{"formula": "(101) face of alpha-cristobalite SiO₂ carrying 4.9 hydroxyls per square nanometre as single silanols", "case": "C atom (in a molecule with no bond to the surface; bonded to 3 H and Si; one of 2 alike) of intact adsorbed SiMe2(OMe)2, coverage 0.61 × 10¹⁴ cm⁻²", "xc": "r2SCAN+rVV10", "carbon–hydrogen bond length [Å]": 1.09, "carbon–silicon bond length [Å]": 1.84, "vertical offset Δz from the highest non-H atom of the pre-adsorption surface [Å]": 2.6}
{"formula": "Al/H co-substituted polar orthorhombic HfO₂, Al at 3.12% of the cation sublattice and H at 1.56% of the anion sublattice", "case": "σ = 0, Hf₃₁AlO₆₃H SQS (one configuration), homogeneous P reversal through Pbcm, O anions traversing the metal planes", "xc": "DFT-LDA", "remark": "the same calculation in r2SCAN+rVV10 missed its lab check; real films switch at far lower fields", "ideal coercive field from the steepest point of the switching energy profile, forward [MV/cm]": 19.4, "backward intrinsic coercive field (maximum-slope estimate from the switching path) [MV/cm]": 16.0}